Simulation summary

crystal, space group, system, theory, remark, result, experiment
Pb2Cd2SeTe3, Pm, -, SevenNet-0 (machine-learned potential), -, VRH shear modulus G 3.56 GPa; aggregate Young's modulus Y (VRH) 10.19 GPa; polycrystalline Poisson's ratio ν (Hill average) 0.432; isotropic aggregate V_P 2.143 km s⁻¹; transverse acoustic velocity v_T in polycrystalline form 0.743 km s⁻¹; θ_D from elastic constants 76.56 K, -
SiPtO4, No. 109, -, HSE, -, ΔE_f -1.58 eV/atom, -
monoclinic Ga2Se3, -, +4.5% (010) biaxial strain, r²SCAN, -, strain-induced change in total energy 25.30 meV atom⁻¹; mean in-plane stress (negative in compression) 3.312 GPa, -
CdMgZnSSe2, No. 9, +1.5% uniaxial strain parallel to [010], GGA-PBEsol, without LO-TO splitting, top zone-centre optical mode 332 1/cm, -
Zr3S4Te2, No. 164, -1% (0001) biaxial strain, DFT-LDA, -, density of electronic states g(E) within roughly 0.2 eV on either side of the Fermi level 0.286 states/eV per atom; strain-induced change in total energy 1.661 meV atom⁻¹; mean in-plane stress (negative in compression) -1.154 GPa, -
In2Al3As3P2, R3m, +1% biaxial strain in the (0001) plane, r²SCAN, without LO-TO splitting, top zone-centre optical mode 447 1/cm, -
infinite-layer SrCuO2, No. 123, "uniaxial strain ∥ [110]: +3.6%, transverse dimensions constant", GGA-PBEsol, -, calculated band gap E_g 0.00 eV, unstrained SrCuO2 (phase not stated): optical gap = 1.8 eV
Rb2VI3F, No. 71, using the K2VI3F cell parameters, HSEsol, -, magnetization M 0.43 μB/atom, -
Ga2BP3, No. 119, -, PET-OMat-S (machine-learned potential), -, VRH shear modulus G 63.56 GPa; aggregate Young's modulus Y (VRH) 157.0 GPa; C11 190.7 GPa; C12 35.58 GPa; C13 65.34 GPa; C33 175.0 GPa, -
Sc6O, No. 162, external pressure of 1.5 GPa, r²SCAN, without LO-TO splitting, top zone-centre optical mode 372 1/cm, -
HfPdAgSi2, No. 119, -, optB88-vdW, -, V/N 16.4 A^3/atom, -
Cr2Fe3CoGa2C2, No. 69, -, GGA-PBEsol, -, magnetization M 0.57 μB/atom, -
ordered Cd0.5Hg0.5S, No. 160, -, r²SCAN, -, ρ 6.090 g/cc; average nearest-neighbor distance 2.552 Å; unit-cell edge length a 4.178 Å; cell parameter along the c axis 20.40 Å; average S-site bond length (4 nearest neighbors) 2.556 Å, -
ZrSn2S3Se3, P3m1, -0.75% uniaxial strain along [11-20], SCAN+rVV10, -, V/N 24.5 A^3/atom, -
AuGaSTe, No. 24, using the AgGaSTe cell parameters, HSE, -, calculated band gap E_g 0.62 eV, -
CsBe4As3, No. 123, -, MS0, -, V/N 19.0 A^3/atom, -
KAlSbH, No. 160, -1% (0001) biaxial strain, WC, -, strain-induced change in total energy 1.262 meV atom⁻¹; mean in-plane stress (negative in compression) -0.875 GPa, -
Au2AgSn2, No. 164, -, optB88-vdW, -, V/N 23.9 A^3/atom, -
Pt7Pd, No. 225, -, r²SCAN, -, density of electronic states g(E) within roughly 0.2 eV on either side of the Fermi level 1.766 states/eV per atom, -
Rb2H4SeSI2, Pmm2, -, r²SCAN, -, calculated band gap E_g 4.16 eV, -
Sc4ZrZn, P4/mmm, -, r²SCAN, -, density of electronic states g(E) within roughly 0.4 eV on either side of the Fermi level 1.181 states/eV per atom, -
W2GaP, P4mm, on the lattice of W2SiP, PET-OMAD-S (machine-learned potential), without LO-TO splitting, top zone-centre optical mode 310 1/cm, -
AuSn2In, No. 123, -, TPSS, -, calculated band gap E_g 0.00 eV, -
ordered CoPt4Zn0.5Cd0.5, No. 139, external pressure of 15 GPa, r²SCAN, -, density of electronic states g(E) within roughly 0.4 eV on either side of the Fermi level 0.622 states/eV per atom; spin polarization around the Fermi energy -31.73 %; largest atomic spin magnetic moment 2.190 μ_B, -